Calculated properties

r2SCAN+rVV10 gives Fr2NiCl6 [Fm-3m] an atomic volume of 29.8 A^3/atom.
PBEsol gives YCo2AlC [Cmcm] a bulk modulus B_0 of 151 GPa.